First-principles data

With PBE0-D3(BJ)/SMD//B3LYP-D4, we obtain for the aqueous oxidation of the Si-Si bond of SiH-Si at a corner of a ten-atom cage cut from silicon and capped with H, as on a (111) face (a cluster model of silicon) by peracetic acid with HF (+3 explicit H2O, [preassociated etchant] = 1 M, stepwise oxidation) (remark: this method missed its lab check) an overall free-energy barrier ΔG‡ (25 °C, largest climb from the reactants or any earlier minimum) of 106.2 kJ mol⁻¹ and a log10 of the Eyring rate constant per bond (s⁻¹) at 25 °C and 1 M preassociated etchant of -5.8.
With PBE0-D3(BJ)/SMD//B3LYP-D4, we obtain for the aqueous cleavage of the In-O bond of In(OH)2(H2O)-OZn(OH)(H2O)2 (a cluster model of an oxide of In, Ga, Zn or Sn, such as IGZO or ITO) by H3PO4 (3 further explicit waters, etchant at 1 mol/L, a path on which the metal first binds the new group) (remark: this method missed its lab check; the metal has fewer neighbors than in many solids, so may react far more easily than its film; the metal may hold too few waters; ωB97M-V's barriers on metals are below measured ones; forms with a further bridge, which can be much lower, were left out) a Gibbs free energy barrier at 25 °C (largest rise from the reactants or any preceding minimum, including off-path minima) of 28.7 kJ mol⁻¹ and a log10 of the pseudo-first-order Eyring rate constant per bond in s⁻¹ at 25 °C and 1 mol/L etchant of 7.8.
Calculations on the aqueous cleavage of the Si-O bond of Si(OH)2-O in the ring Si(OH)2O(SiH2O)3 (a cluster model of SiO2) by HF2⁻ with NH4⁺ (3 further explicit waters, etchant at 1 mol/L, its parts already together, associative path) with LC-ωPBE-D3(BJ)/SMD//B3LYP-D4 (remark: this method missed its lab check) yield an overall free-energy barrier ΔG‡ (25 °C, largest climb from the reactants or any earlier minimum) of 48.2 kJ mol⁻¹ and a log10 of the Eyring rate constant per bond (s⁻¹) at 25 °C and 1 M preassociated etchant of 4.4.
Calculations on the F⁻-assisted reaction Si(OSiH₃)₃-OH + H2O (aq, Si-O cleavage, SiO₂ cluster model) (extra explicit waters: 3, etchant: 1 M, mechanism: associative, path: alternative to the lowest found) with r²SCAN-D4/SMD//B3LYP-D4 (remark: this method missed its lab check) yield an overall free-energy barrier ΔG‡ (25 °C, largest climb from the reactants or any earlier minimum) of 63.2 kJ mol⁻¹.